{"formula": "a-InGaZnO4 at a low density of 4.75 g/cm³", "case": "H that isn't a hydroxyl's at an O vacancy holding one H (charge 0; with one electron trapped on metals)", "xc": "DFT-r2SCAN", "remark": "not checked against measurements; a learned potential made the glass; such forms are almost never the stable ones; some sites may ionize in a larger cell", "average isotropic ¹H HFCC for 12 sites [MHz]": 30, "minimum isotropic ¹H HFCC across 12 sites [MHz]": 3, "isotropic ¹H HFCC (max. of 12 sites) [MHz]": 114, "spread (1 s.d.) of the isotropic hyperfine constant a_iso of ¹H among 12 sites [MHz]": 38, "isotropic ¹H hyperfine coupling (mean over the 4 sites where it's bonded to 1 Ga and 1 Zn) [MHz]": 11, "isotropic ¹H hyperfine coupling (mean over the 4 sites where it's bonded to 1 In and 1 Ga) [MHz]": 34}